With rev-vdW-DF2//r2SCAN+rVV10, we obtain for the reaction GaMe3 → GaMe2* + Me* (GaMe3 = trimethylgallium) at a full inhibitor layer of aniline (bound by aniline → C6H6N* + ½ H2; 4.5 per nm²), less one molecule per cell, on clean (100) surface of TiN (1.78 nm² surface unit cell) (remark: not checked against measurements) a reaction energy (from the separated reactants to the adsorbed products) of -0.17 eV.

With transition-state theory on optB88-vdW//r2SCAN+rVV10, we obtain for the reaction O-H* + Ru(acac)2(CO)2 → O-Ru(acac)(CO)2* + Hacac (Ru(acac)2(CO)2 = bis(acetylacetonato)dicarbonylruthenium) at a full inhibitor layer of acetic acid (bound by AcOH + OH* → C2H3O2* + H2O; 0.7 per nm²) on methylated amorphous SiO2 (a model of SiOCH), with 2.8 Si-CH3 and 1.4 OH per nm² (1.45 nm² cell, gas at 10 Pa) (remark: not checked against measurements; from a constrained structure, not a true saddle; one patch of a glass that a learned potential made; the slab may have a lower form; the top may be a constrained point on the way into the layer; with estimated vibrations) a log10 of the reverse rate constant in s⁻¹ (250 °C) of 8.2 and a log10 of the reaction probability per collision (250 °C) of -15.1.

With transition-state theory on HSE06-D3(BJ)//r2SCAN+rVV10, we obtain for the reaction O-H* + Hf(NMe2)4 → O-Hf(NMe2)3* + HNMe2 (Hf(NMe2)4 = tetrakis(dimethylamido)hafnium) at a full inhibitor layer of (3-aminopropyl)triethoxysilane (bound by APTES + H* → SiC7H18NO2* + C2H6O; 1.7 per nm²), less one molecule per cell, on amorphous HfO₂ film surface with an areal OH density of 6.7/nm² (1.19 nm² supercell, gas pressure 10 Pa) (remark: not checked against measurements; one patch of a glass that a learned potential made; the reference layer relaxed to a lower form; with estimated vibrations) a Arrhenius activation energy of the reaction from the adsorbed state (250 °C) of 0.37 eV, a log10 of the rate constant of the reaction from the adsorbed state in s⁻¹ (250 °C) of 9.5, a log10 of the reverse rate constant in s⁻¹ (250 °C) of 8.5 and a log10 of the reaction probability per collision (250 °C) of 0.0.

With r2SCAN+rVV10, we obtain for the reaction Hf(NMe2)4 → C8H23HfN4* + H* (by C-H scission; Hf(NMe2)4 = tetrakis(dimethylamido)hafnium) at a full inhibitor layer of butylsilane (bound by SiH3(nBu) → SiC4H11* + ½ H2; 4.7 per nm²) on bare W(110) surface (1.48 nm² surface unit cell) (remark: not checked against measurements; a product has no bond to the surface, and might desorb) a reaction energy (from the separated reactants to the adsorbed products) of 1.12 eV.

With transition-state theory on rev-vdW-DF2//r2SCAN+rVV10, we obtain for the reaction [C4H10Si]* + Ru(tmm)(CO)3 → [C4H10Si]Ru(tmm)(CO)2* + CO (Ru(tmm)(CO)3 = tricarbonyl(trimethylenemethane)ruthenium) at a full inhibitor layer of butylsilane (bound by SiH3(nBu) → SiC4H10* + H2; 6.3 per nm²) on bare Ru(0001) (1.57 nm² cell, gas at 10 Pa) (remark: not checked against measurements; from a constrained structure, not a true saddle; the final products' energy is unknown; the reference layer relaxed to a lower form; with estimated vibrations) a log10 of the net rate per site in s⁻¹, ignoring competing reactions (150 °C) of -110.4, a log10 of the net rate per site in s⁻¹, ignoring competing reactions (250 °C) of -89.6 and a log10 of the net rate per site in s⁻¹, ignoring competing reactions (350 °C) of -75.4.

With transition-state theory on optB88-vdW//r2SCAN+rVV10, we obtain for (2,4-dimethylpentadienyl)(ethylcyclopentadienyl)ruthenium adsorbed on a full inhibitor layer of aniline (bound by aniline → C6H6N* + ½ H2; 5.4 per nm²) on bare Cu(111) surface (1.48 nm² supercell, gas pressure 10 Pa) (remark: not checked against measurements; with estimated vibrations) a log10 of the equilibrium fractional coverage by the intact molecule, ignoring reactions (250 °C) of -9.5.